Calculated properties

Q: What does rev-vdW-DF2 give for SiH$_{3}$SiH$_{2}$ on Co/Si-terminated CoSi(100) with 8.5 preadsorbed Cl atoms/nm² (supercell area of 1.17 nm²) (remark: the surface itself rearranges; the layer rearranges into a higher form than its reference, and a lower one may exist)?
A: The shortest adsorbate-to-substrate Si–Co bond distance is 2.34 angstrom, the minimum Si(ads)-Si(surf) bond distance is 2.69 angstrom, the shortest adsorbate-to-substrate H–Co bond distance is 1.55 angstrom, the d$_{max}$(Si-H) within the adsorbate is 1.72 angstrom and the Si–Si bond length in the adsorbate is 2.42 angstrom.